{"formula": "tetragonal Sc4SiSe3", "sg": "I4/mmm, tetragonal", "case": "+2% uniaxial strain along [100]", "xc": "LDA", "volume [Å³/atom]": 19}
{"formula": "Y2CuAgSn", "sg": "Amm2", "xc": "r²SCAN", "lattice constant a [Å]": 3.617, "lattice constant b [Å]": 4.424, "lattice constant c [Å]": 14.06, "density [g/cm³]": 6.908, "mean distance to the nearest neighbour [Å]": 2.804, "shortest distance from Ag to its first shell of neighbours [Å]": 2.615}
{"formula": "trigonal GeTe", "sg": "P3m1, trigonal", "xc": "LDA (VWN)", "density of states within about 0.2 eV of the Fermi level [states/eV per atom]": 0.152, "mean Fermi velocity [10⁵ m/s]": 4.862}
{"formula": "ZrCu2In", "sg": "Pmmm", "xc": "r²SCAN", "density [g/cm³]": 8.245, "mean distance to the nearest neighbour [Å]": 2.786, "lattice constant a [Å]": 2.998, "lattice constant b [Å]": 3.232, "lattice constant c [Å]": 6.924, "mean distance from the Cu site to its 12 nearest neighbours [Å]": 2.907}
{"formula": "tetragonal W5Al", "sg": "P4/mmm, tetragonal", "xc": "LAK", "theoretical band gap [eV]": 0.0}
{"formula": "rhombohedral BaSrAsI", "sg": "R3m, rhombohedral", "case": "+0.8% biaxial strain in the (11-20) plane", "xc": "HSE06", "theoretical smallest direct gap [eV]": 2.110, "energy relative to the unstrained cell [meV/atom]": 0.793, "mean in-plane stress, positive in tension [GPa]": 0.400}
{"formula": "SrAg2PbS4", "sg": "I-42m", "xc": "HSE06", "density of states within about 0.2 eV of the Fermi level [states/eV per atom]": 0.465}
{"formula": "LaAl3", "sg": "Pm-3m", "xc": "MS2", "remark": "doubtful: it includes the strain energy of another functional's geometry", "energy relative to the P63/mmc structure [meV/atom]": 144.9}
{"formula": "monoclinic ordered Mg0.6Hg0.4Se0.6Te0.4", "sg": "Cm, monoclinic", "xc": "PBEsol", "hole mass (harmonic mean over directions) [m_e]": 0.408}
{"formula": "monoclinic Al5N2SbP2", "sg": "Cm, monoclinic", "xc": "WC", "density of states within about 0.4 eV of the Fermi level [states/eV per atom]": 0.109, "energy of mixing from Al5N2P3 and Al5N2Sb3 in the Imm2 structure [meV/atom]": 8.312}
{"formula": "quaternary Heusler MnCoNiSn", "xc": "HISS", "theoretical band gap [eV]": 0.0}
{"formula": "tetragonal Ga4As2BiP", "sg": "I-4, tetragonal", "case": "+1.6% biaxial strain in the (110) plane, other dimensions held", "xc": "PBEsol", "energy relative to the unstrained cell [meV/atom]": 5.632, "mean in-plane stress, positive in tension [GPa]": 2.286}